First-principles data

Task: estimate the r2SCAN meta-GGA result for Nb6CoRu5 (C2/m, no. 12).
Answer: states at the Fermi level 0.87 per eV per atom

Q: What does r2SCAN+rVV10 give for EuGa2Te4 (Cccm)?
A: The states at the Fermi level is 0.23 per eV per atom.

Q: What does r2SCAN meta-GGA give for Mg2Rh5SnP2 (P4/mbm, no. 127)?
A: The states at the Fermi level is 0.35 per eV per atom.

Q: What does r2SCAN meta-GGA give for Bi25O35(AsO4) (P1, no. 1)?
A: The states at the Fermi level is 0.17 per eV per atom.